Simulation summary

Task: estimate the DFT-LDA result for CrNi$_5$C$_2$N$_2$ in Cm, #8.
Answer: density of states within about 0.2 eV of the Fermi level 0.588 states/eV per atom

Q: What does HSE give for WCu$_8$ in I4/mmm, #139?
A: The density of states within about 0.2 eV of the Fermi level is 0.353 states/eV per atom.

Task: estimate the MVS result for Ti2NbWC3 in Cm (+2.4% biaxial strain in the (001) plane) (remark: doubtful: the average over energy may be far from the value at the Fermi level itself, and can even change the other way).
Answer: density of states within about 0.2 eV of the Fermi level 0.399 states/eV per atom

Q: What does r2SCAN+SOC give for AuSi$_4$As$_2$ in C2/m, #12 (on the lattice of AuSi4P2)?
A: The density of states within about 0.2 eV of the Fermi level is 0.242 states/eV per atom.

Task: estimate the GGA-PBEsol result for CaNi$_2$As$_2$ in P4/nmm, #129 (remark: doubtful: the k-mesh, or the interpolation on it, may be too coarse).
Answer: density of states within about 0.2 eV of the Fermi level 0.598 states/eV per atom

Q: What does OFR2 give for ZrAgGe in I4/mmm?
A: The density of states within about 0.2 eV of the Fermi level is 0.279 states/eV per atom.

Q: What does DFT-LDA give for PtPd$_2$Zn$_6$ in C2/m, #12 (-1.5% biaxial strain in the (001) plane)?
A: The density of states within about 0.2 eV of the Fermi level is 0.264 states/eV per atom.

Q: What does DFT-LDA give for B1 indium(III) nitride?
A: The density of states within about 0.2 eV of the Fermi level is 0.029 states/eV per atom, the shear modulus (Hill average) is 109.7 GPa, the Young's modulus (Hill average) is 275.9 GPa, the elastic constant C11 is 306.3 GPa, the elastic constant C12 is 130.8 GPa and the elastic constant C44 is 127.4 GPa.

Q: What does HSE give for La$_4$Zn$_2$Ga in R$\bar{3}$m, #166?
A: The density of states within about 0.2 eV of the Fermi level is 0.895 states/eV per atom, the shear modulus (Hill average) is 13.99 GPa, the Young's modulus (Hill average) is 37.38 GPa, the elastic constant C11 is 64.90 GPa, the elastic constant C12 is 34.67 GPa and the elastic constant C13 is 15.98 GPa.

Task: estimate the HSE result for β1-Cu$_3$Al.
Answer: density of states within about 0.2 eV of the Fermi level 0.211 states/eV per atom and mean Fermi velocity 14.95 10⁵ m/s

Q: What does GGA-PBEsol give for beta-uranium disilicide (+2% biaxial strain in the (10-10) plane)?
A: The density of states within about 0.2 eV of the Fermi level is 1.820 states/eV per atom, the mean Fermi velocity is 1.721 10⁵ m/s, the spin polarisation near the Fermi level is 45.81 %, the largest spin moment on one atom is 1.333 μB, the energy relative to the unstrained cell is 7.101 meV/atom and the mean in-plane stress, positive in tension is 3.359 GPa.

Task: estimate the DFT-LDA result for MgPd$_2$Ag in P4/mmm, #123.
Answer: density of states within about 0.2 eV of the Fermi level 0.286 states/eV per atom and mean Fermi velocity 7.065 10⁵ m/s

Task: estimate the rev-vdW-DF2 result for Rh$_2$Mg$_2$Sn in P$\bar{3}$m1, #164.
Answer: density of states within about 0.2 eV of the Fermi level 0.461 states/eV per atom

Q: What does WC give for NbMoCr2N2 in P4mm (-0.5% biaxial strain in the (001) plane)?
A: The density of states within about 0.2 eV of the Fermi level is 0.416 states/eV per atom.

Q: What does GGA-PBEsol give for TaMo$_3$Pt$_2$Co$_2$ in Fmm2, #42?
A: The density of states within about 0.2 eV of the Fermi level is 0.693 states/eV per atom.

Q: What does DFT-LDA give for CsCl-type rhodium aluminide (-1% biaxial strain in the (110) plane)?
A: The density of states within about 0.2 eV of the Fermi level is 0.303 states/eV per atom and the mean Fermi velocity is 5.299 10⁵ m/s.

Q: What does TPSS give for HfZrAl in P6$_3$/mmc, #194?
A: The density of states within about 0.2 eV of the Fermi level is 0.937 states/eV per atom.

Q: What does r2SCAN+D3(BJ) give for Ti$_3$Se$_4$Te$_2$ in C2/m, #12 (on the lattice of Hf3Se4Te2)?
A: The density of states within about 0.2 eV of the Fermi level is 0.335 states/eV per atom.

Q: What does GAM give for Co4Pt5Cu in P4/mmm (+3% biaxial strain in the (001) plane)?
A: The density of states within about 0.2 eV of the Fermi level is 1.117 states/eV per atom, the spin polarisation near the Fermi level is -76.56 % and the largest spin moment on one atom is 2.117 μB.

Q: What does optB88-vdW give for HfPd in P4/nmm, #129?
A: The density of states within about 0.2 eV of the Fermi level is 0.829 states/eV per atom and the mean Fermi velocity is 2.589 10⁵ m/s.

Q: What does SCAN+rVV10 give for Ni$_7$Sn in P$\bar{6}$m2, #187 (-2.4% biaxial strain in the (0001) plane)?
A: The density of states within about 0.2 eV of the Fermi level is 0.898 states/eV per atom, the spin polarisation near the Fermi level is -57.76 % and the largest spin moment on one atom is 0.773 μB.

Q: What does mBEEF give for Ti$_2$Cu$_3$ in I4/mmm, #139 (+1% biaxial strain in the (001) plane)?
A: The density of states within about 0.2 eV of the Fermi level is 0.573 states/eV per atom, the spin polarisation near the Fermi level is -13.56 % and the largest spin moment on one atom is 0.465 μB.

Task: estimate the rev-vdW-DF2 result for Sc$_2$GeAt$_2$ in R$\bar{3}$m, #166 (-2% biaxial strain in the (0001) plane).
Answer: density of states within about 0.2 eV of the Fermi level 0.213 states/eV per atom, energy relative to the unstrained cell 7.280 meV/atom and mean in-plane stress, positive in tension -1.895 GPa

Q: What does GGA-PBEsol give for Y2Mn3FeSi4 in P-4m2 (+4.5% shear strain between [001] and [110])?
A: The density of states within about 0.2 eV of the Fermi level is 0.495 states/eV per atom, the spin polarisation near the Fermi level is -6.81 %, the largest spin moment on one atom is 1.946 μB, the energy relative to the unstrained cell is 8.975 meV/atom and the shear stress is 4.301 GPa.

Q: What does HSE give for La$_2$MgN$_3$ in Immm, #71?
A: The density of states within about 0.2 eV of the Fermi level is 0.692 states/eV per atom.

Q: What does GGA-PBEsol give for Sc$_4$HfNi$_5$ in P4/mmm, #123?
A: The density of states within about 0.2 eV of the Fermi level is 0.747 states/eV per atom.

Q: What does GGA-PBEsol give for Sr$_2$Ti$_2$As$_2$OF$_2$ in I4/mmm, #139 (on the lattice of Sr2Ti2Sb2OF2)?
A: The density of states within about 0.2 eV of the Fermi level is 0.400 states/eV per atom.

Q: What does r²SCAN give for Ag$_8$Pb in I4/mmm, #139 (on the lattice of Ag8Ga)?
A: The density of states within about 0.2 eV of the Fermi level is 0.220 states/eV per atom.

Q: What does GGA-PBEsol give for SrHg$_2$InBi in C2/m, #12 (+2% biaxial strain in the (010) plane)?
A: The density of states within about 0.2 eV of the Fermi level is 0.307 states/eV per atom and the mean in-plane stress, positive in tension is 0.687 GPa.

Q: What does DFT-LDA give for nickel germanide in C2/m, #12?
A: The density of states within about 0.2 eV of the Fermi level is 0.401 states/eV per atom.

Task: estimate the GGA-PBEsol result for Sn$_3$Zn$_2$Te$_5$ in R$\bar{3}$m, #166 (at 4 GPa).
Answer: density of states within about 0.2 eV of the Fermi level 0.213 states/eV per atom

Q: What does HSE give for Pt$_2$Cu$_3$Al$_5$ in P4/mmm, #123 (+3.6% uniaxial strain along [110])?
A: The density of states within about 0.2 eV of the Fermi level is 0.208 states/eV per atom.